When Rb3MoO3F3 (R3) is calculated with HSE06, the lowest optical-branch frequency at the BZ center (negative for an imaginary mode) is 60.37 cm⁻¹.
We ran HSE06 on β-Mg2P2O7 (C2/m) and found that its lowest optical-branch frequency at the BZ center (negative for an imaginary mode) is 74.89 cm⁻¹.
When RuAl₂ (Fddd) (-1.5% axial strain in the [010] direction) is calculated with r2SCAN, the lowest optical-branch frequency at the BZ center (negative for an imaginary mode) is 130.1 cm⁻¹.
We ran PBEsol on IrPdGeSi (Pmn2₁) and found that its lowest optical-branch frequency at the BZ center (negative for an imaginary mode) is 89.62 cm⁻¹, its dimensionless electron–phonon coupling λ_el-ph is 0.378 and its electron mean free path at 300 K is 6.506 nm.
When Ti₄Cr (I4/m) (under biaxial strain of +3% in the (001) plane) is calculated with r2SCAN, the lowest optical-branch frequency at the BZ center (negative for an imaginary mode) is 69.57 cm⁻¹.
When Ca₃MoO₆ (R3̄) is calculated with PBEsol, the lowest optical-branch frequency at the BZ center (negative for an imaginary mode) is 110.1 cm⁻¹, the orientationally averaged electronic relative permittivity ε_r,∞ is 4.350, the zero-frequency electronic refractive index (directional average) is 2.086 and the optical anisotropy Δn (n_e − n_o) is -0.060.
We ran PBEsol on Ga₂Al₅As₂Sb₅ (R3m) (-1.2% axial strain in the [0001] direction) and found that its lowest optical-branch frequency at the BZ center (negative for an imaginary mode) is 28.93 cm⁻¹.
When SrVO₂ (R3̄m) is calculated with PBEsol (remark: not the ground state), the lowest optical-branch frequency at the BZ center (negative for an imaginary mode) is 164.3 cm⁻¹.
When CaGa₂O₄ (P2₁) is calculated with r2SCAN, the lowest optical-branch frequency at the BZ center (negative for an imaginary mode) is 72.56 cm⁻¹, the orientationally averaged electronic relative permittivity ε_r,∞ is 3.215 and the zero-frequency electronic refractive index (directional average) is 1.793. In the lab, CaGa2O4 (phase not stated) shows a refractive index of 1.778 (at 589 nm, greatest principal value).
We ran r2SCAN on MgCd₄SeTe₄ (R3m) and found that its lowest optical-branch frequency at the BZ center (negative for an imaginary mode) is 21.42 cm⁻¹.
We ran r2SCAN on GaB₂P₃ (P3m1) (under biaxial strain of +1.6% in the (0001) plane) and found that its lowest optical-branch frequency at the BZ center (negative for an imaginary mode) is 116.1 cm⁻¹, its orientation-averaged phonon thermal conductivity at 300 K is 59.58 W m-1 K-1, its lattice thermal conductivity perpendicular to the c axis at 300 K is 66.72 W m-1 K-1, its κ_L,c(300 K) is 45.31 W m-1 K-1 and its average lattice thermal conductivity of the isotopically pure crystal at 300 K is 63.85 W m-1 K-1.
We ran r2SCAN on Lu₄SnC₂As (P6̄m2) and found that its lowest optical-branch frequency at the BZ center (negative for an imaginary mode) is 46.85 cm⁻¹.
When β-Ag₂CdI₄ (I4̄2m) is calculated with B3LYP+SOC, the lowest optical-branch frequency at the BZ center (negative for an imaginary mode) is 29.13 cm⁻¹.
When Mg2Cu3P (R-3m) (on the lattice of Mg2Cu3As) is calculated with r2SCAN, the lowest optical-branch frequency at the BZ center (negative for an imaginary mode) is 85.57 cm⁻¹.
When AlRu2B2 (P4/mbm) is calculated with PBEsol, the lowest optical-branch frequency at the BZ center (negative for an imaginary mode) is 95.18 cm⁻¹.
When FeB-type MnB (Pnma) (+1% biaxial strain in the (100) plane) is calculated with r2SCAN, the lowest optical-branch frequency at the BZ center (negative for an imaginary mode) is 247.6 cm⁻¹.
We ran PBEsol on La₄PdAg₃ (P4/mmm) and found that its lowest optical-branch frequency at the BZ center (negative for an imaginary mode) is 27.45 cm⁻¹.
When Na2SeI4 (I4/mmm) is calculated with PBEsol, the lowest optical-branch frequency at the BZ center (negative for an imaginary mode) is -42.25 cm⁻¹, the orientationally averaged electronic relative permittivity ε_r,∞ is 5.530 and the zero-frequency electronic refractive index (directional average) is 2.352.
We ran PBEsol on Rh₂In₃ (P3̄m1) (pressure: 16 GPa) and found that its lowest optical-branch frequency at the BZ center (negative for an imaginary mode) is 121.4 cm⁻¹.
When Mg₂LaBiO₆ (R3̄) is calculated with HSE06, the lowest optical-branch frequency at the BZ center (negative for an imaginary mode) is 94.23 cm⁻¹.
We ran GFN1-xTB (tight binding) on BeSe (P4/nmm) (+0.5% uniaxial strain along [100]) and found that its lowest optical-branch frequency at the BZ center (negative for an imaginary mode) is 103.1 cm⁻¹.
We ran LDA on RbCa₂BO₃Br₂ (R32) and found that its lowest optical-branch frequency at the BZ center (negative for an imaginary mode) is 10.97 cm⁻¹.
We ran r²SCAN+rVV10 on SnMoS4 (Cm) (+4.5% biaxial strain in the (100) plane, other dimensions held) and found that its lowest optical-branch frequency at the BZ center (negative for an imaginary mode) is 55.94 cm⁻¹.
When SnSi4O9 (C2) is calculated with r2SCAN, the lowest optical-branch frequency at the BZ center (negative for an imaginary mode) is 70.38 cm⁻¹, the orientationally averaged electronic relative permittivity ε_r,∞ is 3.308 and the zero-frequency electronic refractive index (directional average) is 1.819.